According to r²SCAN, the manganese–vacancy pair in hcp titanium (in the lowest-energy configuration along its migration path) (remark: a rival form or path lies close; the same calculation in PBEsol missed its lab check) has a relaxation volume of -7.7 Å3. According to r²SCAN, an In atom (bonded to 4 O; 3.80 Å from the defect) at an O vacancy with one H 2.1 Å away (charge -1; as H on metal; the missing O was bonded to 3 In; the metals nearest to the vacant site are In at 1.8 Å, In at 2.1 Å, In at 2.5 Å, In at 3.7 Å and In at 3.7 Å) in amorphous phase of In-Ga-Zn-O with 3:1:2 cation stoichiometry (remark: such values missed their lab check, which had only other elements; a learned potential made the glass; the structure isn't a minimum in HSE06; it may ionize in a larger cell; metals trap two of the electrons, and in HSE06 such forms are almost never as stable as charge +1) has a C_Q (e²qQ/h) of ¹¹⁵In of 228 MHz and a quadrupolar asymmetry parameter ηQ of 0.14. According to harmonic transition-state theory on r2SCAN+rVV10//rev-vdW-DF2, the reaction SiH3CH3* → SiH2CH3* + H* on Si-terminated PtSi(011) (axes b < a < c) precovered with 15.8 Si per nm² (1.58 nm² cell) (remark: the same calculation in rev-vdW-DF2 missed its lab check on clean surfaces' barriers; the surface itself rearranges; the search may have missed a lower arrangement of the layer) has a log10(kf/s⁻¹) at 200 °C of 5.0, a log10(kf/s⁻¹) at 300 °C of 6.2, a log10(kf/s⁻¹) at 400 °C of 7.0 and a log10 of the fraction of gas-phase collisions with the surface that lead to reaction at 300 °C of -6.0. At the r2SCAN+rVV10 level, the reaction Si-O + H2 → Si-H + H-O of one molecule with one Si-O bond in compacted SiO₂ glass (one 1.61 Å bond taken as typical, in a 142° Si–O–Si linkage with 4 O on the attacked Si and 2 Si on the leaving-group O, once the product has formed) (remark: the glass is a bond-switching model) shows an interatomic distance from the attacked Si center to the leaving-group O of 2.88 Å, a d(Si–H) between the attacked atom and the attacking atom from the molecule of 1.45 Å, a r(attacking H···transferred H) of 2.56 Å and an O(leaving)–H(transferred) distance of 0.97 Å. According to transition-state theory with Eckart tunneling on PW6B95-D3(BJ)//ωB97X-D3(BJ), the reaction of SiH₂F₂ with H₂ to form SiH₃F and HF in the gas phase (remark: the same calculation in ωB97M-V missed its lab check on rates) has a log10 k at 100 °C (high-pressure limit, k in cm³ molecule⁻¹ s⁻¹) of -45.5, a log10 k at 200 °C (high-pressure limit, k in cm³ molecule⁻¹ s⁻¹) of -38.4, a log10 k at 300 °C (high-pressure limit, k in cm³ molecule⁻¹ s⁻¹) of -33.8 and a log10 k at 400 °C (high-pressure limit, k in cm³ molecule⁻¹ s⁻¹) of -30.5. At the HSE06-D3(BJ)//r2SCAN+rVV10 level, the reaction Ga(HCOO)* + F* + HCOOH(g) → Ga(HCOO)2* + HF(g) at the added Ga atom (originally bonded to 6 F) on (011̄2) GaF₃ with one additional GaF₃ unit (2.01 nm² supercell) (remark: not checked against measurements; a state may be metastable) shows a reaction energy of the ligand's uptake of -0.60 eV. According to DD-r2SCAN, Mg on Al's site next to a vacancy of Al in rhombohedral LaAlO3 in R-3c (in its lowest form at each charge) (remark: rough, as the host's stress is far from linear; the pair may not be bound; not checked against measurements) has a lowest eigenvalue of the elastic dipole tensor in charge state -4, with the Fermi level at the VBM (positive for lattice expansion) of 20.5 eV, a second-largest principal value of the elastic dipole tensor Pij at q = -4 with the Fermi level at the valence band edge (positive sign for expansion) of 23.6 eV and a P1 in the -4 charge state for EF = Ev (elastic dipole principal values ordered P1 ≥ P2 ≥ P3, positive for dilatation of the crystal) of 24.6 eV. According to ωB97X-D3(BJ), the reaction of IrF₆ with HI to form IrF₅I and HF in the gas phase has a ΔrS(298 K, 1 bar) of 20.9 J/(mol K).